First-principles data

compound & system & method & remark & result \\
\hline
bare Si(100), with buckled dimers (p(2×2)) & band of the antisymmetric C-H stretch of CH3 bonded to N (the lower in wavenumber of 2 such; one mode per cell) at the reacting site after the step Hf(NEtMe)4 → Hf(NEtMe)3* + NEtMe*, 1.2 nm² cell & PBEsol & the product may have lower forms & mean length of the stretching bonds 1.112 Å \\
amorphous SiO$_2$ with 2.1 OSiMe3/nm² and 2.1 OH/nm² & band of the O-H stretch of weakly hydrogen-bonded OH bonded to Si (2 modes per cell), 1.5 nm² cell & PBEsol & one small patch, and a learned potential made the glass & mean length of the stretching bonds 0.981 Å \\
hydroxylated MgO(111), with 13.1 bridging OH per nm² & band of the Si-O stretch of O bonded to three Mg and Si (one mode per cell) at the reacting site after the step O-H* + SiMe3(NMe2) → O-SiMe3* + HNMe2, 0.9 nm² cell & r2SCAN+rVV10 & the product may have lower forms & mean length of the stretching bonds 1.621 Å; Cartesian force constant between the bond's two atoms (along the bond) 28.1 eV/Å²; share of the named motion in the band 70 % \\
hydroxylated m-HfO$_2$(001) with 7.6 bridging OH/nm² & band of the O-H stretch of OH bonded to two Hf (one mode per cell) at the reacting site after the step O-H* + HfCl4 → O-HfCl3* + HCl, 1.1 nm² cell & PBEsol & the product may have lower forms & mean length of the stretching bonds 0.970 Å \\